Calculated properties

1. Co2Pt2CuNi (Pmm2), 1 + 1 superlattice: PBEsol Cu–neighbour distance averaged over the 12 closest atoms 2.598 angstrom